{"compound": "Si", "system": "(As_{Si} + C_{i}) complex, total magnetic moment 1 μB for q = 0 and 0 μB for q = -1", "method": "HISS", "remark": "it has rearranged away from the named sites; such values missed their lab check", "vertical photoluminescence energy for electron capture at charge 0 [eV]": 0.21, "vertical optical transition energy for electron ionization at q = -1 [eV]": 0.45, "Eem^vert (h⁺ capture, initial q = -1) [eV]": 0.97, "vertical photoionization energy for hole emission from charge state 0 [eV]": 1.21}
{"compound": "α-Al2O3", "system": "Rh_{Al} defect, total magnetic moment 2 μB for q = +2 and 1 μB for q = +1", "method": "DD-r2SCAN", "remark": "such values missed their lab check", "vertical photoluminescence energy for electron capture at charge +2 [eV]": 8.00, "vertical optical transition energy for electron ionization at q = +1 [eV]": 10.06, "Eem^vert (h⁺ capture, initial q = +1) [eV]": 0.09, "vertical photoionization energy for hole emission from charge state +2 [eV]": 2.15}
{"compound": "monoclinic HfO2", "space_group": "#14", "system": "Cr_{Hf} defect, total magnetic moment 3 μB for q = -1 and 4 μB for q = -2", "method": "HISS", "remark": "the host also self-traps holes; such values missed their lab check", "Eem^vert (h⁺ capture, initial q = -2) [eV]": 2.81, "vertical photoionization energy for hole emission from charge state -1 [eV]": 6.52}
{"compound": "3C-SiC", "space_group": "#216", "system": "Ni_{Si} defect, total magnetic moment 1 μB for q = +1 and 2 μB for q = 0", "method": "r2SCAN meta-GGA", "remark": "such energies were too low in their lab check", "vertical photoluminescence energy for electron capture at charge +1 [eV]": 1.07, "vertical optical transition energy for electron ionization at q = 0 [eV]": 1.53, "Eem^vert (h⁺ capture, initial q = 0) [eV]": 0.20, "vertical photoionization energy for hole emission from charge state +1 [eV]": 0.65}